hexagonal gallium(III) nitride, Al_{Ga}–Cd_{Ga} center, charge 0, spin 1/2, about Cs symmetry, nucleus: Ga with 4 N at 1.94 to 1.95 Å, 1.95 Å from the atom with the most spin; r2SCAN on HSE06 geometries (remark: the isotropic part lacks core polarization; in a test radical the isotropic part was over 25% off the all-electron value); isotropic hf interaction constant a of ⁶⁹Ga: -73.5 MHz; Ga-69 dipolar hyperfine constant A_dip (A∥ = A_iso + 2A_dip): 1.60 MHz